Task: estimate the DD-r²SCAN + one-dimensional multiphonon theory with HSE06 coupling result for a Zn vacancy neighboring a Sn-for-Ga substitution in InGaZnO₄ (indium gallium zinc oxide) (P2/m, no. 10) (cation-ordered structure, total magnetic moment 1 μB for q = 0 and 0 μB for q = -1) (remark: one charge is never the lowest (negative U); from an extrapolated curve; near or past the s-wave limit, so it only shows fast capture; such values missed their lab check badly, and real capture can be far faster).
Answer: direct multiphonon-emission cross section for valence-band hole capture at room temperature, q = -1 1e-13 cm²

Q: What does r2SCAN give for the recoil ejection of F from the surface of F-modified H-Si(110) (originally one H on each top Si, 0.8 F/nm² in place of H) (outermost F atom with 1 F-Si bond to the surface, recoil along the outward surface normal, 1.25 nm² cell, 0 K)?
A: The F–Si bond length to the surface before the recoil is 1.63 Å and the initial Bader charge of the F recoil atom is -0.86 e.

Q: What does ωB97M-V/SMD//B3LYP-D4 give for the aqueous cleavage of the Si-O bond of Si-OH at a corner of the cage Si4O6, whose other corners bear H (a cluster model of SiO2) by HF2⁻ (3 further explicit waters, etchant at 1 mol/L, associative path) (remark: this method missed its lab check)?
A: The Gibbs free energy barrier at 25 °C (largest rise from the reactants or any preceding minimum) is 29.2 kJ mol⁻¹ and the common logarithm of the transition-state theory (TST) rate per bond per second in 1 molar etchant at 25 °C is 7.7.

Q: What does LAK on r²SCAN geometries give for an O atom (bonded to 2 Ga and 1 Zn; 3.76 Å from the defect) at interstitial H (charge +1; as a hydroxyl; nearest metals Ga at 2.4 Å, Ga at 2.5 Å, Zn at 2.8 Å, Zn at 2.8 Å and Ga at 3.0 Å) in amorphous Ga-Zn oxide (Ga:Zn = 1:1) (remark: such values missed their lab check; a learned potential made the glass)?
A: The ¹⁷O quadrupolar coupling constant C_Q is 5.70 MHz.